Computed values

trigonal S8 Sn1 V1 W2 (P3m1, #156); r²SCAN+rVV10; E_f -0.7 eV/atom
KScTe2 (R-3m); DFT (LDA); E_f -1.3 eV/atom
W2NbAl5 (I4/mmm); hybrid DFT (HSE06) (remark: doubtful: it includes the strain energy of another functional's geometry); E_f -0.2 eV/atom
rhombohedral Cd2 S2 Te3 Zn3 (R3m, #160); hybrid DFT (HSE06); E_f -0.6 eV/atom
trigonal Cr1 Hf1 Mo2 N4 (P3m1, #156); MACE-MPA-0 (machine-learned potential); E_f -0.6 eV/atom
tetragonal Co4 Rh5 Zn1 (P4/mmm, #123); MACE-MPA-0 (machine-learned potential); E_f 0.0 eV/atom
Na2ScMnO4 (P2/m); DFT (r2SCAN); E_f -2.6 eV/atom
monoclinic Cd1 Pb1 S4 Sn2 (P2/m, #10); PET-OMAD-S (machine-learned potential); E_f -0.5 eV/atom
cubic In1 N1 Zr3 (Pm-3m, #221); MS2 (remark: doubtful: it includes the strain energy of another functional's geometry); E_f -1.0 eV/atom
CoNi3Cu2 (P-3m1); DFT-PBEsol; E_f 0.0 eV/atom
triclinic Ni2 Pd1 Pt1 Si4 (P1, #1), ordered P1 structure with 33% unlike-atom pairs; DFT-PBEsol; E_f -0.6 eV/atom
cubic C4 Hf1 Si3 (P-43m, #215), ordered Imm2 structure with 50% unlike-atom pairs; r²SCAN+rVV10; E_f -0.2 eV/atom